orthorhombic K2SnTe3 [Cmce] by the study of doping limits (r2SCAN, against HSE06's band edges) -> n-type doping limit below the conduction-band bottom 0.36 eV, p-type doping limit above the valence-band top 0.02 eV, lower doping limit 0.02 eV
tetragonal MgZnSn2As4 [I-4] by the study of doping limits (r2SCAN+rVV10, against HSE06's band edges) -> n-type doping limit below the conduction-band bottom -0.30 eV, p-type doping limit above the valence-band top 0.27 eV, lower doping limit -0.30 eV
SmSb3Se6 [P21/m] by the study of doping limits (r2SCAN+rVV10, against HSE06's band edges) -> n-type doping limit below the conduction-band bottom 0.24 eV, p-type doping limit above the valence-band top 0.13 eV
hexagonal LiSrP [P63/mmc] by the study of doping limits (r2SCAN, against HSE06's band edges) -> n-type doping limit below the conduction-band bottom 0.04 eV, p-type doping limit above the valence-band top -0.43 eV, lower doping limit -0.43 eV